At the r2SCAN meta-GGA level, Ni<sub>5</sub>Al<sub>2</sub> [Cccm, orthorhombic] shows a formation energy of -0.4 eV per atom. According to r2SCAN meta-GGA, Fe<sub>3</sub>Pd<sub>3</sub>Pt<sub>2</sub> [Cmmm, orthorhombic] has a formation energy of -0.2 eV per atom. At the r2SCAN meta-GGA level, Sr<sub>2</sub>NiP<sub>2</sub> [C2/m, monoclinic] shows a formation energy of -1.0 eV per atom. According to r2SCAN meta-GGA, CsIF6 [R-3] has a formation energy of -2.0 eV per atom. According to r2SCAN+U, C2 Co1 Na1 O6 [R$\bar{3}$] has a formation energy of -1.6 eV per atom. According to r2SCAN meta-GGA, Sr3Y2Ge3O12 [Ia-3d] has a formation energy of -2.9 eV per atom. At the r2SCAN meta-GGA level, ZnAl2S4 [I-42m] shows a formation energy of -1.2 eV per atom. At the r2SCAN+rVV10 level, Ca<sub>3</sub>IBr<sub>5</sub> [Cmmm, orthorhombic] shows a formation energy of -2.2 eV per atom. At the r2SCAN meta-GGA level, Fe<sub>3</sub>Co<sub>5</sub> [Amm2, orthorhombic] shows a formation energy of -0.1 eV per atom. According to r2SCAN+rVV10, C<sub>17</sub>H<sub>12</sub>FNO<sub>3</sub> [P2<sub>1</sub>, monoclinic] has a formation energy of -0.2 eV per atom. At the r2SCAN meta-GGA level, MgPd<sub>8</sub>Sb<sub>2</sub> [Immm, orthorhombic] shows a formation energy of -0.5 eV per atom. According to r2SCAN meta-GGA, RbAcPtO<sub>3</sub> [C2/m, monoclinic] has a formation energy of -2.1 eV per atom. At the r2SCAN+rVV10 level, SrGa<sub>2</sub>Br<sub>6</sub> [R3, rhombohedral] shows a formation energy of -1.4 eV per atom. At the r2SCAN+rVV10 level, arsenic triiodide [P-31m, trigonal] shows a formation energy of -0.2 eV per atom. When AsI3 (D0_5, trigonal, R-3) is measured, the formation enthalpy is -58.2 kJ/mol (298 K). According to r2SCAN meta-GGA, CaMg<sub>2</sub>Au<sub>4</sub>Zn [R-3m, rhombohedral] has a formation energy of -0.6 eV per atom. According to r2SCAN meta-GGA, TaNbZn [Cmme, orthorhombic] has a formation energy of 0.0 eV per atom. At the r2SCAN meta-GGA level, Hf<sub>2</sub>NbGa<sub>2</sub> [P4/mbm, tetragonal] shows a formation energy of -0.5 eV per atom. At the r2SCAN meta-GGA level, La4RuZn2 [C2/m] shows a formation energy of -0.3 eV per atom. At the r2SCAN+rVV10 level, Na<sub>2</sub>Cd<sub>2</sub>Se<sub>2</sub>S [C2/m, monoclinic] shows a formation energy of -0.9 eV per atom. At the r2SCAN+rVV10 level, Ba6Pt2CuBr3 [C2/m] shows a formation energy of -1.3 eV per atom. At the r2SCAN meta-GGA level, YScSi2 [Amm2] shows a formation energy of -0.9 eV per atom. At the r2SCAN meta-GGA level, Ta<sub>15</sub>Nb [Cmmm, orthorhombic] shows a formation energy of 0.0 eV per atom. At the r2SCAN meta-GGA level, Ta<sub>4</sub>Nb<sub>3</sub>W<sub>2</sub> [C2/m, monoclinic] shows a formation energy of 0.0 eV per atom. According to r2SCAN+U, BiMnO<sub>4</sub> [Cmmm, orthorhombic] has a formation energy of -1.4 eV per atom. At the r2SCAN meta-GGA level, Rb<sub>2</sub>Cd(SeO<sub>3</sub>)<sub>2</sub> [R-3m, rhombohedral] shows a formation energy of -1.4 eV per atom. According to r2SCAN meta-GGA, RbBe<sub>2</sub>RhF<sub>8</sub> [R-3m, rhombohedral] has a formation energy of -2.8 eV per atom. According to r2SCAN meta-GGA, C36 ScFe<sub>2</sub> has a formation energy of -0.2 eV per atom. At the r2SCAN meta-GGA level, Tl<sub>2</sub>AlCr<sub>2</sub>Se<sub>6</sub> [C2/m, monoclinic] shows a formation energy of -0.7 eV per atom. At the r2SCAN meta-GGA level, Ca6Cu2Si7 [C2/m] shows a formation energy of -0.5 eV per atom. At the r2SCAN meta-GGA level, Zr<sub>2</sub>Ir<sub>12</sub>Si<sub>7</sub> [P-3, trigonal] shows a formation energy of -0.8 eV per atom. At the r2SCAN meta-GGA level, Na<sub>3</sub>Cr<sub>2</sub>NpSe<sub>6</sub> [C2/m, monoclinic] shows a formation energy of -1.3 eV per atom. At the r2SCAN meta-GGA level, Ni<sub>7</sub>RhPt<sub>2</sub> [P-1, triclinic] shows a formation energy of 0.0 eV per atom.